Simulation summary

crystal & space group & case & method & remark & result \\
\hline
gas-phase reaction WCl6 + SiH4 → WHCl5 + SiH3Cl & - & - & CCSD(T)//PBE0-D3(BJ) & not checked against measurements & reaction enthalpy at 298 K -8.1 kJ/mol \\
beta-Si₃N₄ & P6₃/m & Cd_Si defect, N↑ − N↓ equivalent to 1 μB at q = +1 and 2 μB at q = 0 & DFT (r2SCAN) & the spin is unsure; a lower electronic state was found; one vibration describes it poorly; one charge would lose its carrier to a band; such values missed their lab check & effective phonon energy (charge +1, along the +1/0 configuration coordinate) 72 meV; Huang Rhys factor (charge 0, from the geometry of charge +1) 110; effective phonon energy (charge 0, along the +1/0 configuration coordinate) 33 meV; emission width at 0 K (electron capture at charge +1) 0.90 eV \\
bare non-crystalline InGaZnO₄ & - & C atom (in a molecule with no bond to the surface; bonded to H and 3 F) of intact adsorbed CHF3, surface coverage 0.86 nm⁻² & HSE06 ΔSCF on r2SCAN+rVV10 geometries & its lab check passed, but had no case like this; one small patch, and a learned potential made the glass; less sure, as electrons probably drifted into a level that the hole pulls down & core-level C 1s binding energy (from the vacuum level of the adsorbate-free surface, calibrated to one measured line) 298.62 eV \\
CuBi & Pmma & r2SCAN structure, axes b < a < c & r2SCAN + SOC + Boltzmann transport with a constant mean free path & not checked against measurements; without dispersion, so weakly bound layers or chains may lie too far apart & transverse orbital magnetoresistance Δρ/ρ (averaged over three axes, with field times mean free path at 100 T nm) 2.3 %; transverse orbital magnetoresistance Δρ/ρ (averaged over three axes, with field times mean free path at 1000 T nm) 56 %; longitudinal orbital magnetoresistance Δρ/ρ (averaged over three axes, with field times mean free path at 100 T nm) 1.3 %; longitudinal orbital magnetoresistance Δρ/ρ (averaged over three axes, with field times mean free path at 1000 T nm) 21 % \\
Mo((CH3)3CN)2(CH3NCH2)(N(CH3)2) adsorbed on Mo(110) & - & - & RPBE//rev-vdW-DF2 & the same calculation in rev-vdW-DF2 missed its lab check & formation energy (against Mo(s), CH4(g), NH3(g) and H2(g)) 12.01 eV \\
Be–Cs pair (neutral atoms, isolated) & - & unrestricted formalism, lowest electronic state obtained & scalar-relativistic r2SCAN & - & net number of unpaired spins (1.5 Å apart) 3; net number of unpaired spins (1.6 Å apart) 3; net number of unpaired spins (1.8 Å apart) 3; net number of unpaired spins (2 Å apart) 3; net number of unpaired spins (2.2 Å apart) 1; net number of unpaired spins (2.4 Å apart) 1 \\
H-passivated Si(100)-2×1 (one H on every dimer atom) after H-to-Cl exchange at an areal density of 6.8 nm⁻² & - & recoil ejection of SiCl from the surface, COM kick to SiCl along the outward normal, E_recoil = 9.526 eV, 3 Si-Si bonds to slab, group's Si at depth 1.94 Å from topmost atom, A_cell = 1.18 nm², T = 0 K, one run & r2SCAN molecular dynamics & - & gain in potential energy (at 9.72 fs) 0.94 eV; gain in potential energy (at 20.19 fs) 2.76 eV; gain in potential energy (at 33.85 fs) 4.79 eV; gain in potential energy (at 50.62 fs) 6.02 eV; gain in potential energy (at 69.29 fs) 6.54 eV; gain in potential energy (at 91.66 fs) 6.56 eV \\
gas-phase reaction Sc(NEtMe)3 → ScH(NEtMe)2 + MeN=CHMe & - & - & transition-state theory on PBE0-D3(BJ) & not checked against measurements; the saddle lies below the separated products & log10 of the high-pressure rate constant in s⁻¹ (200 °C) -0.9; log10 of the high-pressure rate constant in s⁻¹ (300 °C) 2.8; log10 of the high-pressure rate constant in s⁻¹ (400 °C) 5.4 \\
Cl–Fe pair (neutral atoms, isolated) & - & lowest electronic state found, classical scattering, repulsive part of the potential, vs. center-of-mass energy & scalar-relativistic PBE0 & not checked against measurements & momentum-transfer cross section (at 100 eV) 2.99 Å²; momentum-transfer cross section (at 300 eV) 1.79 Å²; momentum-transfer cross section (at 1000 eV) 0.926 Å²; momentum-transfer cross section (at 3000 eV) 0.434 Å² \\
w-Al₀.₇₅Sc₀.₂₅N:Y with Y at 8.33% of cation sites & - & (0001) film with ε_xx = ε_yy = -1% in the film plane, one Al₃₂Sc₁₂Y₄N₄₈ SQS supercell, all dipoles reversed together via the layered hexagonal structure & DFT (r2SCAN) & - & spontaneous polarization (half the charge switched along c) 115.3 μC/cm² \\
the reaction Ti(CH3)(NH)Cl3* → Ti(NH)Cl3* + CH3* on N/Ti-terminated TiN(100) & - & - & r2SCAN+rVV10//rev-vdW-DF2 & the same calculation in rev-vdW-DF2 missed its lab check & activation barrier from the adsorbed reactant 1.08 eV \\
reaction Ru(acac)2(CO)2* → Ru(CH3C(O)CC(CH3)O)(acac)(CO)2* + H* on Al-terminated RuAl(100) precovered with 1.9 acac per nm² & - & 1.61 nm² cell, acac: acetylacetonate & harmonic transition-state theory on optB88-vdW//rev-vdW-DF2 & the same calculation in rev-vdW-DF2 missed its lab check on clean surfaces' barriers; the barrier may be too high, as the path starts above the reactants' lowest state; any barrier to entering the layer is left out; may be too fast, as any rise to the separated fragments isn't counted & log10 of the reaction probability per collision from the gas (300 °C, if the layer doesn't block it) 0.0 \\
ZrSiO4 & I41/amd & In on Zr's site, with the pure elements as reservoirs & hybrid DFT (HSE06) & a lower state may be missing; a hybrid suits this metal reservoir poorly; not checked against measurements & formation energy with Fermi level in mid gap 6.58 eV; most stable charge with Fermi level in mid gap -1 e; formation energy with Fermi level at valence band top (charge +1) 8.74 eV; formation energy with Fermi level at valence band top (charge -1) 9.80 eV \\
the first transition state in the aqueous cleavage of the B-N bond of B(OH)2-NHBH2 (a cluster model of boron nitride) by acid hydrolysis with H3O⁺ & - & 3 further explicit waters, etchant at 1 mol/L, associative path; at this point: B-O forms & B3LYP-D4/C-PCM & - & B-N distance (bond to the leaving group) 1.477 Å; magnitude of the imaginary frequency 211 cm-1; B-O distance (forming bond) 1.939 Å; angle between the forming bond and the bond to the leaving group 99 degrees \\
a-SiO₂ (4.1 OH/nm²) & - & reaction O-[C3H9Si]* + Hf(MeCp)2Me2 → O-Hf(MeCp)2Me* + [C3H9Si]Me (Hf(MeCp)2Me2 = dimethylbis(methylcyclopentadienyl)hafnium) at a full inhibitor layer of (dimethylamino)trimethylsilane (bound by SiMe3(NMe2) + H* → SiC3H9* + C2H7N; 2.8 per nm²), in-plane cell area 1.45 nm², pressure of the gas 10 Pa & transition-state theory on ωB97M-V//r2SCAN+rVV10 & not checked against measurements; a higher saddle may lie on the way; one patch of a glass that a learned potential made; the slab has a lower form; with estimated vibrations & log10 of the rate constant of the reaction from the adsorbed state in s⁻¹ (250 °C) -17.3 \\
an NbOI2-type monolayer of NbOCl2 & - & at +2% strain along the halogen-bridged axis with the other axis held, relaxed from a polar start & PBEsol with spin-orbit coupling & not checked against measurements & valence band maximum relative to the vacuum above (at X) -5.917 eV; conduction band minimum relative to the vacuum above (at Y) -5.175 eV \\
monoclinic Ga₂O₃ & - & As_O defect, three-coordinate oxygen site (two Ga_tet neighbors), defect charge -1, As relaxed off-center, electron–phonon scattering not included, 1 × 10²⁰ defects per cm³, isotropic average & r2SCAN + T-matrix and Boltzmann transport & this method missed its lab check on dopants that give free carriers & lattice thermal conductivity at 300 K (with only the defect's mass change) 17.6 W/(m K) \\
Cl substituting for Si at the coincidence interface of tetragonal WSi2(110) with Si-terminated 3C-SiC(111) & - & one solute atom per 0.71 nm², matched at 4:9 surface cells, rotated by 0.2°, SiC strained by -1.7% and -2.5% & DFT (r2SCAN) & not checked against measurements; an idealized interface, with no sites tried inside the SiC & segregation energy from a substitutional site in bulk WSi2 (negative if bound) (most stable site) -3.62 eV \\
all-amorphous Al₂O₃-on-Si₃N₄ stack & - & mean line of the regular O atoms inside the amorphous Al2O3 in a stack & HSE06 ΔSCF & one small model of the interface & core-level O 1s binding energy (from the valence band maximum of amorphous Si3N4, calibrated to one measured line) 530.88 eV \\
amorphous In-Ga-Zn oxide (In:Ga:Zn = 4:2:3) & - & O atom (neighbours Zn at 1.91 Å (which has 4 O), Zn at 1.92 Å (4 O), Zn at 2.01 Å (4 O), Zn at 2.02 Å (5 O); 2.46 Å from the defect) at interstitial H (charge 0; as H on metal; nearest metals Zn at 1.8 Å, In at 2.0 Å, Zn at 3.1 Å, In at 3.1 Å and Zn at 3.1 Å) & LAK on r2SCAN geometries & a learned potential made the glass; the structure isn't a minimum in HSE06; this form is never the stable one in HSE06 & isotropic ¹⁷O hyperfine coupling -26.8 MHz; principal ¹⁷O hyperfine value (smallest in size) -12.1 MHz; principal ¹⁷O hyperfine value (middle in size) -12.5 MHz; principal ¹⁷O hyperfine value (largest in size) -55.9 MHz \\
amorphous indium gallium zinc oxide with an atomic ratio of In:Ga:Zn = 1:1:2 & - & O atom (bonded to 1 In and 2 Ga; 2.96 Å from the defect) at interstitial H (charge -1; as a hydroxyl; nearest metals Zn at 2.4 Å, Zn at 2.5 Å, Zn at 2.6 Å, In at 2.8 Å and Zn at 3.1 Å) & HSE06 on r2SCAN geometries & such values missed their lab check; a learned potential made the glass; it may ionize in a larger cell; metals trap two of the electrons, and in HSE06 such forms are almost never as stable as charge +1 & quadrupole coupling C_Q of ¹⁷O 5.54 MHz \\
gas-phase reaction AsCl₂(NCO)⁻ → AsCl(NCO) + Cl⁻ & - & - & ωB97M-V//ωB97X-D3(BJ) & not checked against measurements & dissociation energy at 0 K 1.45 eV \\
delta-Pd2Al3 & P-3m1 & - & PBEsol + Boltzmann transport & the same calculation in r2SCAN missed its lab check & phonon-limited resistivity at 295 K (along a) 5.67 μΩ cm; phonon-limited resistivity at 295 K (along c) 7.64 μΩ cm; phonon-limited resistivity at 295 K (averaged over directions) 6.20 μΩ cm \\
amorphous indium gallium zinc oxide with an atomic ratio of In:Ga:Zn = 3:1:1 & - & O atom (bonded to 1 In, 1 Ga and 2 Zn; to 2 In, 1 Ga and 1 Zn without the defect; 2.17 Å from the defect) at an O vacancy holding one H (charge +1; as H on metal; the missing O was bonded to 2 In and 1 Zn; nearest metals In at 1.8 Å, Zn at 1.9 Å, In at 2.1 Å, In at 3.3 Å and Zn at 3.4 Å) & DFT (r2SCAN) & such values missed their lab check; a learned potential made the glass; includes a lasting rearrangement of the glass & quadrupole coupling C_Q of ¹⁷O -2.03 MHz; field-gradient asymmetry η 0.77 \\